Computed values

1. Ru (ruthenium metal) [P6₃/mmc], random distribution of Pd on the Ru sublattice, concentration of 3.1 per 100 host sites: LDA on PBEsol geometries density of states at the Fermi level 0.88 states/(eV atom)
2. Ir [Fm-3m], free-standing 3.11 nm thick (111) film, 14 atomic layers, with 7.8 F atoms/nm² adsorbed in an ordered layer on the top face: PBEsol + non-self-consistent spin-orbit coupling on rescaled r2SCAN geometries N(EF) per atom of the conductor 1.01 states/(eV atom)
3. Co [P63/mmc], free-standing 1.19 nm thick (0001) film, 6 atomic layers, with 9.6 N atoms/nm² adsorbed in an ordered layer on the top face: PBEsol N(EF) per atom of the conductor 0.996 states/(eV atom)
4. Al₃Pd₂ [P3̄m1], unsupported nanowire of diameter 0.82 nm with its axis along [0001], made, Al₁₀Pd₇ per period, 17 atoms in total: PBEsol + non-self-consistent spin-orbit coupling on rescaled r2SCAN geometries density of states at the Fermi level 0.456 states/(eV atom)